First-principles data

* CdSnSeTe in R3m, sheet, 1 layer: rev-vdW-DF2 (remark: doubtful) ionisation energy 4.9 eV
* PtS2 in Pbca, free-standing 2D crystal, 3 ML: r²SCAN+rVV10 ionisation energy 5.5 eV
* Cd2ZnTe3 (1 0 0) in C2, 6.7 Å thick layer: GGA-PBEsol ionisation energy 5.3 eV
* Mg2HgZn2Te5 (1 0 0) in Imm2, 8.9 Å thick layer: HISS ionisation energy 6.2 eV
* tetragonal YNbO4 (1 0 1) in I4_1/a, 9.3 Å thick layer: GGA-PBEsol ionisation energy 5.5 eV
* RbKS (1 0 0) in Pnma, 12.2 Å thick layer: r²SCAN+D4+SOC ionisation energy 2.6 eV
* SbS2, S-site Te (next to 1 Sb) in a sheet, 1 of 20 replaced: HSE03 (remark: doubtful: the cells may differ in a second way, such as a distortion that only some of them made, so their differences needn't come from the stated change) ionisation energy 5.2 eV
* CsClF6 (11-20) in R-3, 11.8 Å thick layer: r²SCAN+SOC ionisation energy 8.1 eV